Simulation summary

r²SCAN run on Ag(AsF6)F (space group No. 74) finished: energy to give off F2 = 2.16 eV per molecule, mass that the first step gives off as F2 = 6.0 %
r²SCAN run on KAuF6 (space group No. 148) finished: energy to give off F2 = 1.79 eV per molecule, mass that the first step gives off as F2 = 10.9 %
r²SCAN run on Pd(BF4)F3 (space group No. 13) finished: energy to give off F2 = 1.76 eV per molecule, mass that the first step gives off as F2 = 7.6 %
r2SCAN+rVV10 run on Li2CrF6 (space group No. 136) finished: energy to give off F2 = 3.59 eV per molecule, mass that the first step gives off as F2 = 10.6 %
r²SCAN run on KRhF4 (space group No. 63) finished: energy to give off F2 = 4.87 eV per molecule, mass that the first step gives off as F2 = 17.4 %
r2SCAN+U run on ZnCrF6 (space group R-3) finished: energy to give off F2 = 2.24 eV per molecule, mass that the first step gives off as F2 = 8.2 %
r2SCAN+U run on K3CoF6 (space group No. 14) finished: energy to give off F2 = 4.64 eV per molecule, mass that the first step gives off as F2 = 6.5 %
r²SCAN run on CsAgGeF6 (space group No. 149) finished: energy to give off F2 = 5.23 eV per molecule, mass that the first step gives off as F2 = 4.4 %